| formula | symmetry | system | functional | remark | isotropic component of the ¹⁷⁷Hf hyperfine tensor [MHz] | ¹⁷⁷Hf anisotropic hyperfine parameter b (A∥ = a + 2b) [MHz] |
|---|---|---|---|---|---|---|
| HfO2 | Pca2_1, no. 29 | Al(Hf)-Va(O) pair, charge +2, spin 1/2, on the O site with 4 Hf at a mean 2.18 Å, about C1 symmetry, nucleus: Hf with 7 O at 2.05 to 2.28 Å, 3.7 Å from the atom with the most spin | r²SCAN on HSE06 geometries | the electron may be partly the host's own; the isotropic part lacks core polarization | -8.19 | 0.24 |